First-principles data

- LiMg2SbP (Cm), (100) surface: r2SCAN+rVV10 E_surf 0.6 J/m²